{"compound": "Mo2NbCN2", "space_group": "P-6m2", "system": "(11-20)-plane biaxial strain: +1%, cell clamped out of plane", "method": "DFT (PBEsol)", "mean distance to the nearest neighbour [Å]": 2.192, "shortest distance from Mo to its first shell of neighbours [Å]": 2.185, "longest distance from Mo to its first shell of neighbours [Å]": 2.194}
{"compound": "Sb4S3Te3", "space_group": "C2/m", "system": "+2.4% uniaxial strain along [001], other dimensions held", "method": "PBE+D3(BJ)", "mean distance to the nearest neighbour [Å]": 2.782, "shortest distance from S to its first shell of neighbours [Å]": 2.614, "longest distance from S to its first shell of neighbours [Å]": 3.142}
{"compound": "LuLaO3", "space_group": "P3m1", "system": "(0001)-plane biaxial strain: +2%, cell clamped out of plane", "method": "DFT (PBEsol)", "mean distance to the nearest neighbour [Å]": 2.286, "shortest distance from La to its first shell of neighbours [Å]": 2.363, "longest distance from La to its first shell of neighbours [Å]": 2.637}
{"compound": "SiO2", "space_group": "Ima2", "system": "+1.5% [001]/[100] shear strain", "method": "DFT (PBE)", "mean distance to the nearest neighbour [Å]": 1.631, "shortest distance from Si to its first shell of neighbours [Å]": 1.625, "longest distance from Si to its first shell of neighbours [Å]": 1.641}
{"compound": "ordered Ta0.5Nb0.5N", "space_group": "Pmm2", "system": "(100)-plane biaxial strain: +2.4%, cell clamped out of plane", "method": "DFT (PBE)", "mean distance to the nearest neighbour [Å]": 2.262, "shortest distance from Ta to its first shell of neighbours [Å]": 2.244, "longest distance from Ta to its first shell of neighbours [Å]": 2.269}
{"compound": "ordered RuGe0.2Si0.8", "space_group": "R-3m", "system": "+3.6% [1-100]/[11-20] shear strain", "method": "DFT (r2SCAN)", "mean distance to the nearest neighbour [Å]": 2.501, "shortest distance from Ge to its first shell of neighbours [Å]": 2.526, "longest distance from Ge to its first shell of neighbours [Å]": 2.588}
{"compound": "VAlN2H", "space_group": "P-6m2", "system": "(0001)-plane biaxial strain: +2%, cell clamped out of plane", "method": "DFT (PBEsol)", "mean distance to the nearest neighbour [Å]": 1.842, "shortest distance from V to its first shell of neighbours [Å]": 2.056, "longest distance from V to its first shell of neighbours [Å]": 2.056}
{"compound": "Al5N2PAs2", "space_group": "R3m", "system": "[0001] axis strained by -2.4%, remaining dimensions unchanged", "method": "DFT (PBE)", "mean distance to the nearest neighbour [Å]": 2.122, "shortest distance from As to its first shell of neighbours [Å]": 2.336, "longest distance from As to its first shell of neighbours [Å]": 2.404}